Within DFT (r2SCAN), CaZnGa2 in Cmcm is found to have an electrons per atom (filled shells, Zn 3d) of 9.9, a band centre from the Fermi level (filled shells, Zn 3d) of -7.73 eV, an electrons per atom (filled shells, Ga 4s) of 1.4, a band centre from the Fermi level (filled shells, Ga 4s) of -6.45 eV, an electrons per atom (filled shells, Ga 4p) of 2.8 and a band centre from the Fermi level (filled shells, Ga 4p) of -3.00 eV.